{"formula": "chalcopyrite MgGeP2", "xc": "r2SCAN", "relative energy of the α-NaFeO2-type form [meV per atom]": 296}
{"formula": "alpha-CuInSe2", "xc": "r²SCAN+rVV10", "relative energy of the α-NaFeO2-type form [meV per atom]": 139}
{"formula": "Cd2OTe", "sg": "I-42d", "xc": "r²SCAN+rVV10", "relative energy of the α-NaFeO2-type form [meV per atom]": 211}
{"formula": "chalcopyrite TlCuSe2", "xc": "r2SCAN", "relative energy of the α-NaFeO2-type form [meV per atom]": 111}